Simulation summary

Task: estimate the r²SCAN result for a (101̄1)-oriented surface of nickel bismuth telluride Ni₂BiTe (space group P6̄m2) (slab: large).
Answer: adsorption energy of F by r2SCAN 0.33 eV

Task: estimate the r²SCAN result for a (001)-oriented surface of nickel platinum sulfide Ni₂PtS (space group I4/mmm) (slab: large).
Answer: adsorption energy of F by r2SCAN 1.14 eV

Q: What does r²SCAN give for the intermetallic Mn₅Al₈ (312̄) surface (space group C2/m)?
A: The adsorption energy of F by r2SCAN is -1.28 eV.

Task: estimate the r²SCAN result for the intermetallic FePt (001) surface (space group P4/nmm) (slab: large).
Answer: adsorption energy of F by r2SCAN 0.30 eV

Q: What does r²SCAN give for the intermetallic Fe₆CoAl (001) surface (space group P4/mmm)?
A: The adsorption energy of F by r2SCAN is -1.86 eV.

Task: estimate the r²SCAN result for a (201)-oriented surface of copper aluminum selenide Cu₆Al₁₉Se₃₂ (space group P4̄).
Answer: adsorption energy of F by r2SCAN -2.06 eV

Task: estimate the r²SCAN result for the nickel telluride NiTe (space group R3m) (slab: large).
Answer: adsorption energy of F by r2SCAN 0.18 eV

Q: What does r²SCAN give for the theta-CuAl₂ (110) surface (slab: large)?
A: The adsorption energy of F by r2SCAN is -1.94 eV.

Q: What does r²SCAN give for the Zr₁₀Ta₇C₁₆O₂ (0001) surface (space group P3̄m1) (slab: large)?
A: The adsorption energy of F by r2SCAN is 0.64 eV.

Q: What does r²SCAN give for a (110)-oriented surface of iron ruthenium rhodium germanide FeRuRhGe (space group F4̄3m) (slab: large)?
A: The adsorption energy of F by r2SCAN is -0.75 eV.

Q: What does r²SCAN give for a (112̄0)-oriented surface of zirconium telluride Zr₃Te₄ (space group P6₃/m) (slab: large)?
A: The adsorption energy of F by r2SCAN is -2.82 eV.

Q: What does r²SCAN give for the intermetallic RuCu₂Al₂ (110) surface (space group I4/mmm) (slab: large)?
A: The adsorption energy of F by r2SCAN is -0.92 eV.

Q: What does r²SCAN give for the (001) surface of Fe6CoAu2 (space group I4/mmm) (slab: large)?
A: The adsorption energy of F by r2SCAN is 0.56 eV.

Q: What does r²SCAN give for the (0001) surface of Au2Ti4N3 (space group P-3m1) (slab: large)?
A: The adsorption energy of F by r2SCAN is 0.06 eV.

Q: What does r²SCAN give for the intermetallic Ru₃Rh (001) surface (space group C2/m) (slab: large)?
A: The adsorption energy of F by r2SCAN is -0.22 eV.

Task: estimate the r²SCAN result for a (0001)-oriented surface of tungsten palladium carbide W₄Pd₂C₃ (space group P6₃/mmc) (slab: large).
Answer: adsorption energy of F by r2SCAN -0.64 eV

Q: What does r²SCAN give for a (0001)-oriented surface of titanium silver carbide Ti₄Ag₄C₃ (space group R3̄m) (slab: large)?
A: The adsorption energy of F by r2SCAN is -0.49 eV.

Task: estimate the r²SCAN result for the tetragonal Fe₂B (211) surface (space group I4/mcm) (slab: large).
Answer: adsorption energy of F by r2SCAN -1.00 eV

Task: estimate the r²SCAN result for the L12 NiPt₃ (111) surface (slab: large).
Answer: adsorption energy of F by r2SCAN 0.20 eV

Q: What does r²SCAN give for a (001)-oriented surface of cobalt palladium tin telluride CoPdSn₂Te₂ (space group P2₁/c) (slab: large)?
A: The adsorption energy of F by r2SCAN is -0.25 eV.

Q: What does r²SCAN give for a (130)-oriented surface of zirconium gallium oxide Zr₃GaO (space group Cmcm)?
A: The adsorption energy of F by r2SCAN is -2.96 eV.

Q: What does r²SCAN give for the intermetallic Ru₂IrPt₂Au₂ (001) surface (space group I4/mmm)?
A: The adsorption energy of F by r2SCAN is 1.02 eV.

Task: estimate the r²SCAN result for intermetallic TiIr (space group Cmmm) (slab: large).
Answer: adsorption energy of F by r2SCAN -1.82 eV

Q: What does r²SCAN give for the (101) surface of L10 NiPt (space group P4/mmm) (slab: large)?
A: The adsorption energy of F by r2SCAN is -0.21 eV.

Task: estimate the r²SCAN result for a (001)-oriented surface of platinum titanium nitride Pt₂Ti₁₃N₁₂ (space group I4/mmm).
Answer: adsorption energy of F by r2SCAN -1.73 eV

Task: estimate the r²SCAN result for the (001) surface of TaSiTe (space group P4/nmm) (slab: large).
Answer: adsorption energy of F by r2SCAN -0.08 eV

Task: estimate the r²SCAN result for a (100)-oriented surface of titanium tantalum carbide Ti₃TaC₄ (space group Pm3̄m).
Answer: adsorption energy of F by r2SCAN -1.00 eV

Q: What does r²SCAN give for the (103) surface of CoPt2 (space group I4/mmm) (slab: large)?
A: The adsorption energy of F by r2SCAN is -0.32 eV.

Task: estimate the r²SCAN result for the half-Heusler MgCuSb (110) surface.
Answer: adsorption energy of F by r2SCAN -1.92 eV

Task: estimate the r²SCAN result for a (210)-oriented surface of cobalt boride CoB (space group Pnma) (slab: large).
Answer: adsorption energy of F by r2SCAN -0.69 eV

Task: estimate the r²SCAN result for the intermetallic Ni₂IrPt (0001) surface (space group R3̄m).
Answer: adsorption energy of F by r2SCAN -1.24 eV

Task: estimate the r²SCAN result for the PdZr₈P₄Se₈ (0001) surface (space group R3̄m) (slab: large).
Answer: adsorption energy of F by r2SCAN 0.82 eV